compound & case & functional & remark & ground-state q$_{Bader}$(Cu) [e] & Cu Bader charge (core-hole state, incl. hole charge) [e] \\
\hline
adsorbate-free Cu (110) facet & surface Cu atom (bonded to H and 11 Cu; 1.0 Å below the adsorbate-free surface's top heavy atom) beside the adsorbed product of the step N2H4 → NHNH2* + H* (N2H4 dissociates at a bond to H), coverage 0.93 per nm² & r²SCAN on r²SCAN+rVV10 geometries & the product may have lower forms & 0.08 & 0.60 \\